First-principles data

[rev-vdW-DF2] Sn2GeSSe5 (space group #8): formation energy from the elements = -0.28 eV atom⁻¹
[r²SCAN] ScZr3Co8 (space group R3m), Lu substituting for Sc, 1 in 4: ΔE_sub = 0.34 eV
[PET-OMat-S (machine-learned potential)] nickel germanide (NiGe4) (space group #125): mean atomic volume = 16.8 Å³/atom
[PBEsol] La-Rh-Sn compound LaRh6Sn4 (space group #187): second-order elastic constant C33 = 218.7 GPa, second-order elastic constant C44 = 67.57 GPa, νH = 0.353
[HISS] Hf2Mo3Si (space group P63/mmc), neutral Mo vacancy, 36-atom cell: density of states within about 0.4 eV of the Fermi energy = 0.544 states/eV per atom
[mBEEF] lithium tantalum oxide (Li3TaO4) (space group #12), (010)-oriented surface, 4.6 Å slab: ionization energy = 6.22 eV
[PET-MAD-S 1.6+D3(BJ) (machine-learned potential)] Rb2SiH5F (space group #107) (remark: without LO-TO splitting): highest-frequency Γ mode without LO–TO splitting = 1870 cm⁻¹
[PET-OMat-S (machine-learned potential)] ScPdAg (space group I4mm): lowest optical-branch frequency at the BZ center (negative for an imaginary mode) = 114.2 cm⁻¹
[HSE06] Zn2PBr (space group #122), neutral Zn vacancy, 32 atoms/cell: calculated maximum bandgap in the neighbourhood of the Fermi energy = 2.660 eV, calculated occupied-unoccupied gap = 2.660 eV
[LDA] Y3Sc3RhPbSi (space group #174) (remark: doubtful: the average over energy may be far from the value at the Fermi level itself, and can even change the other way): density of states within about 0.4 eV of the Fermi energy = 1.153 states/eV per atom
[PBEsol+DMFT] Mn-Fe compound Mn5Fe, (010)-oriented film, roughly 11 angstroms thick: largest paramagnetic-state d-shell local moment at long times = 2.645 μ_B, instantaneous d-shell moment (maximum over sites) = 3.097 μ_B
[HISS] YCuP (space group P-6m2), (11-20) surface, 5.8 Å film: density of states within about 0.2 eV of the Fermi energy = 0.353 states/eV per atom
[HSE06] Fe-Co-Ni compound FeCoNi3 (space group #8): magnetic moment per atom = 1.51 μB/atom
[HSE06] In-Sn-Bi compound In3SnBi (space group #12), (110)-oriented surface, 8.3 Å slab: calculated band gap Eg = 0.00 eV
[PBEsol] yttrium scandium selenide (Y4ScSe4) (space group #87), (110)-oriented surface, 6.2 Å slab: surface energy per unit area = 0.86 J/m2
[MACE-MPA-0 (machine-learned potential)] ScGeSe (space group #129): compression modulus = 66 GPa
[PBEsol] scandium titanium arsenide (Sc5TiAs6) (space group #12) (remark: without LO-TO splitting): highest-frequency Γ mode without LO–TO splitting = 281 cm⁻¹
[r²SCAN] TaNb4Se2S2 (space group C2/m), (001) surface, 6.9 Å film: surface energy per unit area = 0.83 J/m2
[LDA] YHBrI (space group #164), two-dimensional (2D) nanosheet, 3-layer stack: electron band mass = 1.16 m_e
[MACE-MPA-0 (machine-learned potential)] cesium indium vanadium chloride (CsInVCl6) (space group #149), (11-20)-oriented surface, 6.5 Å slab (remark: not the ground state): surface energy per unit area = 0.18 J/m2
[optB86b-vdW] Y8GaP3Se4 (space group R-3m), neutral Se-on-P antisite, 32-atom cell: density of states within about 0.4 eV of the Fermi energy = 0.330 states/eV per atom
[PET-OMat-S+D3(BJ) (machine-learned potential)] rhombohedral NdOF, (0001)-oriented surface, 13.0 Å slab: surface energy per unit area = 1.15 J/m2
[r2SCAN+SOC] Ca2IrPt3Si4 (space group P-4m2), neutral N interstitial, 30-atom cell: density of states within about 0.4 eV of the Fermi energy = 0.339 states/eV per atom
[r²SCAN] Co-Ag-Cu compound Co4Ag5Cu3 (space group #156), Fe dopant on a Cu site (site 3 of 3), Fe doping level: 16.7%: density of states within about 0.4 eV of the Fermi energy = 0.569 states/eV per atom, spin polarization around the Fermi energy = -53.60 %, net μ_spin per cell = 18.5 μ_B, largest local spin magnetic moment μ_spin = 3.067 μ_B